Computed values

When MoAl2 in Pmmn is calculated with optPBE-vdW, the electronic density of states near the Fermi level (within about 0.2 eV) is 0.350 states/eV per atom.
We ran DFT (LDA) on ordered In0.8Ga0.2As0.8Sb0.2 in R3m and found that its atomic volume is 28 Å^3/atom.